AcBeUN3 (P2_1/m, #11) by DFT (r2SCAN) => distance between the nearest beryllium and nitrogen atoms 1.68 Å, distance between the nearest uranium and nitrogen atoms 2.22 Å, distance between the nearest actinium and nitrogen atoms 2.65 Å
Zn3Ta14S24 (P1, #1) by DFT (r2SCAN) => D(E_F) 0.046 per eV per atom
Rb3CeSc2S6 (C2/m, #12) by r2SCAN+rVV10 => formation energy per atom -2.04 eV per atom
ReBe22 (Fd-3m, #227) by DFT (r2SCAN) => elastic tensor component C11 346 GPa, elastic tensor component C12 37.9 GPa, elastic tensor component C44 170 GPa
Cu(NH3)2CO3 (P2_1/c, #14) by r2SCAN+rVV10 => formation energy per atom -0.74 eV per atom
SrPd4Bi2 (P4_2/mnm, #136) by DFT (r2SCAN) => absorptive part of the interband relative permittivity at 3 eV 8.3, absorptive part of the interband relative permittivity at 5 eV 5.3
C21H15BrO (Cc, #9) by r2SCAN+rVV10 => energy above the ground-state hull 193 meV/atom, cohesive energy 5.31 eV per atom, mass per unit volume 1.59 g/cc
C7H4OCl2 (P2_1, #4) by r2SCAN+rVV10 shifted to the HSE06 gap => 589 nm refractive index along an indicatrix axis inclined at 29° to a 1.55, n_b(589 nm) 2.09, RI at 589 nm (26° from the c axis) 2.11
Ca3Ga3Sn2O12 (Ia-3d, #230) by DFT (r2SCAN) => O magnetic moment 0.08 Bohr magnetons
Ca3Ir(CN)3 (P6_3/m, #176) by DFT (r2SCAN) => conduction-band density-of-states effective mass 0.78 m₀, electron effective density of states (Nc) at 300 K 1.7e+19 cm⁻³, gap to the next-higher conduction band 0.95 eV, m_h 3.2 m₀, effective hole mass for density of states calculations 11 m₀, VB effective density of states at 300 K 9.3e+20 cm⁻³
Sc4RhCu2In (R-3m, #166) by DFT (r2SCAN) => Bader partial charge averaged over Sc sites 1.49 e, Bader partial charge averaged over Rh sites -2.27 e, Bader partial charge averaged over Cu sites -1.19 e, Bader partial charge averaged over In sites -1.31 e
Ba2Pt4GeAs3 (P-4m2, #115) by DFT (r2SCAN) => unscreened Drude ħω_p 4.04 eV, lowest of the three principal unscreened plasma energies 2.29 eV, lowest volume plasmon energy E_p 12.76 eV, −Re(ε)/Im(ε) at a wavelength of 633 nm 0.24, solar absorptance of an opaque sample 45 %, visible light transmittance of a 10 nm film 39 %
RbFeTe2 (C2/c, #15) by hybrid DFT (HSE06) => calculated minimum direct band gap 1.54 eV, calculated band gap in the presence of spin-orbit coupling 1.26 eV
Rb4PbU3O12 (Im-3m, #229) by DFT (r2SCAN) => energy above the ground-state hull 0.0 meV/atom, cohesive energy 5.63 eV per atom, mass per unit volume 7.12 g/cc, SOC-corrected formation energy -2.827 eV per atom
FeCoGe4 (I4/mcm, #140) by DFT (r2SCAN) => real part of the relative permittivity at 633 nm 5.1, absorptive part ε_2 of the complex permittivity for 633 nm light 35
InBr3 (C2/m, #12) by r2SCAN+rVV10 => compression modulus 16 GPa
ordered ZnTe0.5S0.5 (P-4m2, #115) by r2SCAN shifted to the HSE06 gap => refractive index at 589 nm (E ⊥ c) 2.74, n_c(589 nm) 2.79
Sm3WO6(BO3) (P63) by DFT (r2SCAN) => average QTAIM atomic volume of Sm 14.9 Å³, average QTAIM atomic volume of W 8.9 Å³, average QTAIM atomic volume of B 1.4 Å³, average QTAIM atomic volume of O 13.3 Å³
In2O(PO4) (P-1, #2) by DFT (r2SCAN) => conduction-band density-of-states effective mass 0.93 m₀, electron effective density of states (Nc) at 300 K 2.3e+19 cm⁻³, gap to the next-higher conduction band 2.27 eV, m_h 3.6 m₀, effective hole mass for density of states calculations 5.6 m₀, VB effective density of states at 300 K 3.3e+20 cm⁻³
La3MgPd2 (P4/mmm) by DFT (r2SCAN) => plasma frequency 3.92 eV, Fermi-surface rms average of v_F 4.35 ×10⁵ m/s, ρλ 14.7 ×10⁻¹⁶ Ω m², min. plasma freq. 3.58 eV, largest intraband plasma frequency 4.08 eV, ρλ product along the best axis 13.7 ×10⁻¹⁶ Ω m²
Mg4Ag3Au (R-3m, #166) by DFT (r2SCAN) => D(E_F) 0.28 per eV per atom
HfZrTa2Sn2 (I4mm, #107) by DFT (r2SCAN) => formation energy per atom -0.34 eV per atom
Cs6Ho21S34Cl (C2/m) by r2SCAN+rVV10 => elastic shear modulus 28.7 GPa, Young's modulus E 72.2 GPa, Poisson ratio 0.26, mass per unit volume 5.36 g/cc, bulk modulus 49.5 GPa, universal anisotropy 0.17
Ti3MnC2As2 (P3m1) by DFT (r2SCAN) => average QTAIM atomic volume of Ti 8.9 Å³, average QTAIM atomic volume of Mn 9.2 Å³, average QTAIM atomic volume of C 12.9 Å³, average QTAIM atomic volume of As 20.3 Å³